Calculated properties

compound  method  remark  log10 of the forward rate constant in s⁻¹ (200 °C)  log10 of the forward rate constant in s⁻¹ (300 °C)  log10 of the forward rate constant in s⁻¹ (400 °C)  log10 of the backward rate constant in s⁻¹ (300 °C, per site at unit coverages)  log10 of the reaction probability per collision from the gas (300 °C)
Al(CH<sub>3</sub>)<sub>2</sub>I* → Al(CH<sub>3</sub>)<sub>2</sub>* + I* on Cu(111)  harmonic transition-state theory on rev-vdW-DF2  this method missed its lab check on barriers; no saddle was found on the path  12.9  13.1  13.1  13.0  0.0